Lu2Au2Sn (1 0 1) (P4_2/mnm) (thickness t = 10.5 Å) was studied in r²SCAN, where its surface formation energy equals 1.11 J/m^2.
WRh2Cu (1 0 0) (I4/mmm) (thickness t = 9.6 Å) was studied in GGA-PBEsol, where its surface formation energy equals 2.97 J/m^2.
Within HSEsol, LaNi2Ga (10-10) (P6_3/mmc) (thickness t = 3.6 Å) (remark: doubtful: it includes the strain energy of another functional's geometry) is found to have a surface formation energy of 1.64 J/m^2.
RhCu5 (10-10) (R32) (thickness t = 5.1 Å) was studied in MACE-MPA-0 (machine-learned potential), where its surface formation energy equals 1.62 J/m^2.
Within PET-OMAD-S (machine-learned potential), Mg3Au4Zn (1 1 0) (P4/mmm) (thickness t = 9.2 Å) is found to have a surface formation energy of 0.86 J/m^2.
MgPdAu6 (1 0 0) (I4/mmm) (thickness t = 6.0 Å) was studied in r²SCAN, where its surface formation energy equals 1.22 J/m^2.
Hf6Zr2N (1 1 1) (Fm-3m) (thickness t = 20.6 Å) was studied in r²SCAN, where its surface formation energy equals 1.88 J/m^2.
YGe2NbO6 (0 1 0) (Amm2) (thickness t = 9.3 Å) was studied in HSE06, where its surface formation energy equals 0.55 J/m^2.
The (11-20) face of CaHfO3 (calcium hafnium oxide) (R-3) (thickness t = 11.0 Å) was studied in GGA-PBEsol, where its surface formation energy equals 1.29 J/m^2.
Within GGA-PBEsol, YPdZn (10-10) (P-62m) (thickness t = 18.7 Å) is found to have a surface formation energy of 1.49 J/m^2.
ZrIrCoZn (1 1 0) (F-43m) (thickness t = 4.3 Å) was studied in MACE-MPA-0 (machine-learned potential), where its surface formation energy equals 1.61 J/m^2.
Within SCAN, wurtzite indium mononitride (10-10) (thickness t = 12.3 Å) (remark: doubtful: it includes the strain energy of another functional's geometry) is found to have a surface formation energy of 1.44 J/m^2.
Within HSE06, HfTiN (11-20) (P3m1) (thickness t = 6.2 Å) (remark: doubtful: it includes the strain energy of another functional's geometry) is found to have a surface formation energy of 2.40 J/m^2.
The (110) surface of Sc2NiAl (P4/mmm) (4.5 Å film) was studied in r²SCAN, where its surface formation energy equals 1.45 J/m^2.
Within TM, NbW (0 0 1) (P4/nmm) (thickness t = 6.5 Å) (remark: doubtful: it includes the strain energy of another functional's geometry) is found to have a surface formation energy of 3.42 J/m^2.
The (110) surface of BaSr3Zn2 (P4mm) (8.3 Å film) was studied in GGA-PBEsol, where its surface formation energy equals 0.50 J/m^2.
RhPt8Pd2 (1 0 0) (C2/m) (thickness t = 13.6 Å) was studied in SevenNet-l3i5 (machine-learned potential), where its surface formation energy equals 1.35 J/m^2.
Within PET-MAD-S 1.6 (machine-learned potential), Nb2ZnAl3 (10-10) (P6_3/mmc) (thickness t = 4.4 Å) is found to have a surface formation energy of 1.92 J/m^2.
Within HSE06, wolframite-type ferrous molybdate (0 0 1) (thickness t = 9.8 Å) (remark: doubtful: it includes the strain energy of another functional's geometry) is found to have a surface formation energy of 0.52 J/m^2.
Ta3C2 (11-20) (R-3m) (thickness t = 10.9 Å) was studied in PET-OMat-S (machine-learned potential), where its surface formation energy equals 3.20 J/m^2.
Within GGA-PBEsol, La6RuSn2 (10-10) (P-62m) (thickness t = 7.3 Å) is found to have a surface formation energy of 0.99 J/m^2.
Within r²SCAN, CsIrS2 (11-20) (P6_3/mmc) (thickness t = 5.6 Å) is found to have a surface formation energy of 0.71 J/m^2.
Within optB88-vdW, Ba2HgAsSb (1 0 0) (P2_1/m) (thickness t = 15.3 Å) (remark: doubtful: it includes the strain energy of another functional's geometry) is found to have a surface formation energy of 0.40 J/m^2.
The (1 1 0) face of NiMoO4 (nickel(II) molybdate) (Cmcm) (thickness t = 4.7 Å) was studied in r²SCAN, where its surface formation energy equals 0.68 J/m^2.